First-principles data

* F4 Fe1 Li1 in I4₁/amd, No. 141, pressure: 7.5 GPa: r2SCANh (remark: not the ground state) net spin moment 0.83 Bohr magnetons per atom
* Co2CuAl in P3m1: DFT-PBEsol net spin moment 0.73 Bohr magnetons per atom
* As1 C2 Cl1 Fe4 in P6̄m2, No. 187: DFT-PBEsol net spin moment 0.54 Bohr magnetons per atom
* CoPd2Pt in Cm, on the lattice of CoPd2Ni: DFT-PBE net spin moment 0.71 Bohr magnetons per atom